First-principles data

hybrid DFT (HSE06) predicts that a neutral Rh vacancy defect (site 3 of 3) in AlGa₃La₂Rh₄ in P4̄m2 (calculated in a cell of 30 atoms) has a density of states within about 0.4 eV of the Fermi energy of 0.447 states/eV per atom.
N12 predicts that a sheet of BrOSc has a VBM depth below vacuum of 7.05 eV.
DFT-PBEsol gives a Se atom occupying a S lattice site (3-fold site) in Cu₂S₄Tl₂Zr in P1̄ (1/12 substitution) a calculated gap between the highest occupied and lowest unoccupied levels of 0.146 eV and a calculated largest spacing between adjacent energy levels near the Fermi level of 0.205 eV.
PET-MAD-S 1.6+D3(BJ) (machine-learned potential) gives Cd2Zn3Se5 in I-4m2 a volume of 24.6 Å3/atom.
DFT (r2SCAN) predicts that the (010) Ag₂S₂SeTe surface in Cmc2₁ (12.6 Å thick film) has a conduction band minimum below the vacuum level of 4.40 eV.
DFT (r2SCAN) predicts that Sb₂Se₃ in P2₁/m has a unit-cell edge length a of 6.795 Å, a b-axis length of 4.024 Å and a c-axis lattice parameter of 10.99 Å.
DFT-PBEsol predicts that the (001) Ag₂O₃S surface in P2₁/c (4.7 Å thick film) has a conduction band minimum below the vacuum level of 3.59 eV.
MS-PBEl predicts that a neutral Mo vacancy defect in MoNb₄Si₃ in C2/c (calculated in a cell of 32 atoms) has a density of states within about 0.4 eV of the Fermi energy of 0.591 states/eV per atom.